With r2SCAN meta-GGA, we obtain for CdAg4Ge2S7 (#9) a heat of formation of -0.38 eV atom⁻¹.